Calculated properties

At the r2SCAN meta-GGA level, MgHf₃Ti₂Ni₆ (Immm, #71) shows an electronic density of states near the Fermi level (within about 0.4 eV) of 0.781 states/eV per atom and a formation energy referenced to the Immm phases of MgTi₅Ni₆ and MgHf₅Ni₆ of -3.589 meV per atom.
At the vdW-DF-cx level, neutral interstitial F (Fᵢ) in K₃Ta₂NbO₉ (Cmmm, #65) (30-atom supercell) shows a M_tot per cell of 1 μ_B and a largest on-site spin moment of 0.558 μ_B.
According to HSEsol, Mg₃La₄Ag (P4/mmm, #123) has an electronic density of states near the Fermi level (within about 0.4 eV) of 0.812 states/eV per atom.
According to DFT (PBEsol), HfGeN₂O (Cc, #9) (remark: without LO-TO splitting) has an ω_max(Γ) of 891 cm-1.